Simulation summary

r²SCAN gives MgHfN2 (space group #141) a cell volume per atom of 11 Å³/atom.
HSE06+D3 predicts that BiAsTe3 (space group R3m) has a cell volume per atom of 29 Å³/atom.
HSE predicts that ZnInGaTe4 (space group #82) has a cell volume per atom of 33 Å³/atom.
r2SCAN+rVV10 gives BaZnAsF (space group #129) a cell volume per atom of 21 Å³/atom.